Simulation summary

Formula; Symmetry; Functional; Result
Co₅FeO₁₂; C2/m; HSE06; theoretical band gap 2.0 eV
ordered Rb₁.₅K₀.₅CuP; Pm; r2SCAN+rVV10; energy offset between the first and second valence bands 0.36 eV
RbFeF₄; P4/mmm; r2SCAN+U; magnetic moment 0.0 μ_B/atom
IrSbS₄; C2/m; r2SCAN+rVV10; "principal EFG component Vzz at the Sb site -11.8 ×10²¹ V/m²; Sb-site field-gradient asymmetry parameter 0.53; magnitude of CQ(Sb) 155 MHz; highest nuclear quadrupole resonance frequency of antimony 44.2 MHz"